[DFT (LDA)] TaRuSb (space group F-43m), +3.6% uniaxial strain along [001], other dimensions held: strain energy = 20.12 meV/atom, stress along the uniaxial loading direction (positive for tension) = 9.762 GPa
[r2SCAN+rVV10] Ir2PdMg3 (space group Cmmm): average DOS within approximately ±0.2 eV of the Fermi level = 0.374 states/eV per atom
[SOGGA] Ca2IrH5 (space group No. 107): Debye temperature derived from elastic moduli = 409.5 K
[PET-OMAD-S (machine-learned potential)] ZnPbSn2Te4 (space group No. 10): lowest optical phonon frequency at Γ (imaginary shown as negative) = -29.15 cm-1
[DFT-PBEsol] B2 ScAl: K0 = 82 GPa
[PET-OMat-S+D3(BJ) (machine-learned potential)] RbSnSb (space group No. 160): E_form = -0.33 eV atom⁻¹
[hybrid DFT (HSE06)] NaBaAgSnTeS3 (space group No. 1) (remark: doubtful: it includes the strain energy of another functional's geometry): ΔE_mix vs. I-4 NaBaAgSnS4 and I-4 NaBaAgSnTe4 = 17.01 meV/atom
[vdW-DF-cx] BaCo2B2 (space group I4/mmm): average DOS within approximately ±0.2 eV of the Fermi level = 0.371 states/eV per atom
[DFT (LDA)] CdSiPSb (space group No. 24): mean atomic volume = 24.5 Å³ per atom
[hybrid DFT (HSE06)] 4H hexagonal metallic silver, ε_biax = +1% in the (0001) plane (remark: without LO-TO splitting): ω_max(Γ) = 151 cm-1
[DFT-PBEsol] SrCaAg2P2 (space group No. 164): E_form = -0.79 eV atom⁻¹
[PET-OMAD-S (machine-learned potential)] Na2MgPbSe4 (space group No. 82), at p = 1 GPa (remark: doubtful: it relaxed to a cell whose proportions differ from the given one's by over 8%): mean atomic volume = 27.5 Å³ per atom